DFT results

* Co4Fe3Si (I4/mmm), neutral Si vacancy defect, 32-atom host supercell, chemical potentials taken from the elemental phases: r2SCAN+rVV10 (remark: doubtful: it includes the strain energy of another functional's geometry) defect formation energy 3.3 eV
* PdYbZn(001) slab (Pnma), 3.9 Å thin film: DFT-r2SCAN (remark: doubtful: the average over energy may be far from the value at the Fermi level itself, and can even change the other way) electronic density of states near the Fermi level (within about 0.2 eV) 7.698 states/eV per atom
* CdHg5Se2Te4 (Cm), neutral Te-on-Hg antisite (site 3 of 5), 36-atom cell: DFT-PBEsol average outward relaxation of the first-neighbor shell around the defect 0.115 Å, maximum host-atom displacement 0.454 Å
* ordered Rb2Al2.5In0.5 (Imm2): DFT-HSE06 cell volume per atom 33 A^3/atom
* 24R-CSi (R3m): HSEsol calculated largest gap near EF 2.555 eV, calculated HOMO-LUMO gap 2.555 eV; vs lab value: band gap = 2.73 eV (24R, indirect, exciton energy gap, free-exciton binding energy not added, low temperature, optical absorption and luminescence)
* Ni4CuSe8 (F-43m), (001) surface, 9.9 Å film: vdW-DF3-opt2 electronic density of states near the Fermi level (within about 0.2 eV) 0.557 states/eV per atom
* ordered Hf0.5Ti0.5Br3 (P-31m), neutral Br vacancy defect, 24-atom host supercell, chemical potentials taken from the elemental phases: rVV10 defect formation energy 3.5 eV
* YNiO3 (Pnma), (001) surface, 7.7 Å film: r2SCAN+rVV10 ionization energy 5.9 eV
* Cr3MgS8V (R3m), substitutional Ti impurity at the Cr site, 1-in-6 replacement: TM calculated largest gap near EF 0.504 eV, calculated HOMO-LUMO gap 0.504 eV
* ZnTe (Pmmn), (010) surface, 6.6 Å film: PBEsol+D3(BJ) (remark: doubtful: it includes the strain energy of another functional's geometry) γ_surf 0.4 J m-2; vs lab value: ZnTe (F-43m): surface energy = 0.56 J/m² ((110) face, fracture energy, fracture experiments)
* PtRu4Sc5(101) slab (P4/mmm), 12.5 Å thin film: DFT-HSE06 electronic density of states near the Fermi level (within about 0.2 eV) 0.444 states/eV per atom
* Pt3ScZn3Zr2 (Amm2): DFT-PBEsol ΔHf -0.8 eV per atom
* Ag3AsO4 (P-43n), substitutional Ta impurity at the As site, 12.5% Ta substitution: DFT-PBEsol electronic density of states near the Fermi level (within about 0.4 eV) 0.310 states/eV per atom
* CdCl5Cs3 (I4/mcm), substitutional Li impurity at the Cd site, 1-in-4 replacement: DFT-PBEsol substitutional energy 0.6 eV
* infinite-layer LaNiO2, substitutional C impurity at the O site, 1-in-16 replacement: PBEsol+DMFT largest local d moment surviving at long times in the paramagnet 0.823 μ_B, largest unscreened (instantaneous) d-shell local moment 1.103 μ_B
* In2S7Sn3 (P21/m), neutral Sn vacancy defect (site 2 of 3), 48-site supercell: DFT-PBEsol calculated HOMO-LUMO gap 0.063 eV
* Br2HTl, (100) thin film, ≈7-Å-thick layer with the outermost Br substituted by I, indices in the ordered crystal's lattice basis: HISS+SOC calculated lowest direct bandgap 3.310 eV
* Au3In2Pd(001) slab (C2/m), 8.9 Å thin film: HSE12s (remark: doubtful) electronic density of states near the Fermi level (within about 0.2 eV) 0.267 states/eV per atom
* Al3LaPt2 (P6/mmm), neutral Pt on the Al site, 36-site supercell: HSE12 electronic density of states near the Fermi level (within about 0.4 eV) 0.407 states/eV per atom
* LaNi4Zn2 (I4/mmm): DFT-PBEsol (remark: without LO-TO splitting) ω_max(Γ) 270 cm-1
* Pb3Se4Sn(100) slab (I4/mmm), 6.1 Å thin film: HISS (remark: doubtful: it includes the strain energy of another functional's geometry) γ_surf 0.1 J m-2
* MoS8WZr2 (Pmm2), substitutional Se impurity at the S site (next to 2 Mo and 1 Zr), 1-in-16 replacement: r2SCAN+D3(BJ) electronic density of states near the Fermi level (within about 0.4 eV) 0.500 states/eV per atom
* Sr5Se4Te (I4/m): GAM calculated bandgap energy 2.2 eV
* Au3Cu4Rh(100) slab (C2/m), 6.0 Å thin film: PET-MAD-S 1.6 (machine-learned potential) γ_surf 1.6 J m-2